Computed values

With transition-state theory on RPBE with r2SCAN+rVV10's prefactor, we obtain for a single Au adatom on Cu(110) under 3% of biaxial compression (remark: not checked against measurements) a rate per path of hopping in the easiest direction (25 °C) of 2.3e+06 s⁻¹, a rate per path of hopping in the easiest direction (100 °C) of 3.4e+07 s⁻¹, a rate per path of hopping in the easiest direction (250 °C) of 7.4e+08 s⁻¹ and a rate per path of hopping in the easiest direction (400 °C) of 4.1e+09 s⁻¹.